PET-MAD-S 1.6 (machine-learned potential) gives GeSiO4 (space group Imm2, orthorhombic) (at 5 GPa) an atomic volume of 16.3 Å³/atom.
PBE+D3(BJ) gives SbVS4 (space group P-6m2, hexagonal) (on the lattice of SbVSe4) a near-Fermi-level density of states (DOS, window half-width ≈ 0.2 eV) of 0.449 states/eV per atom, a DOS spin polarization near E_F of 5.71 % and a maximum site-projected spin moment of 1.063 Bohr magnetons.
PBEsol predicts that Cu2InGaO4 (space group P-3m1, trigonal) has an electron effective mass m* of 0.45 m0.
GFN1-xTB (tight binding) predicts that 3R-molybdenum diselenide (-1% biaxial strain in the (0001) plane) (remark: doubtful: it relaxed to a cell whose proportions differ from the given one's by over 8%) has an atomic volume of 19.8 Å³/atom.